## RuY on amorphous ZrO2
r²SCAN results
remark: a learned potential made the glass
work function of the parted electrode: 3.09 eV
unrelaxed work of separation: 3.76 J/m²

## Co3Ta on top of amorphous Al2O3
r²SCAN results
remark: a learned potential made the glass
work function of the parted electrode: 4.25 eV
unrelaxed work of separation: 2.23 J/m²